DFT results

Mg₅Sn₂ (Cmcm)
functional: r²SCAN
states at the Fermi level: 0.35 per eV per atom

Rb₅LaMo₄O₁₆ (P2/m)
functional: r²SCAN
electron density of states mass: 7.5 m_e
effective density of conduction states at 300 K: 5.2e+20 per cm³
distance to the next conduction band: 0.00 eV
hole mass: 12 m_e
hole density of states mass: 8.7 m_e
effective density of valence states at 300 K: 6.5e+20 per cm³

Ag₃P₁₁ (Cm)
functional: r²SCAN
elastic constant (C44): 38.0 GPa
elastic constant (C55): 32.2 GPa
elastic constant (C66): 33.3 GPa
elastic constant (C15): 4.1 GPa
elastic constant (C25): -0.6 GPa
elastic constant (C35): 0.0 GPa

CrSbSe (P21/c)
functional: r²SCAN
hole mass (along [101]): 0.19 m_e
hole mass (along [10−1]): 0.54 m_e
hole mass (along b): 0.96 m_e

La₄YAu₅ (P4/mmm)
functional: r²SCAN
permittivity at 633 nm (ε1): -4.5
permittivity at 633 nm (ε2): 16

LiB₅O₇(OH)₂ (P2₁/c)
functional: r²SCAN shifted to the HSE06 gap
refractive index at 589 nm (at 33° from a): 1.50
refractive index at 589 nm (along b): 1.50
refractive index at 589 nm (at 31° from c): 1.57

Mg₅ZnIn₆ (Immm)
functional: r²SCAN
formation energy: -0.1 eV/atom

AgFe(CO3)2 (R-3)
functional: HSE06
calculated band gap: 2.6 eV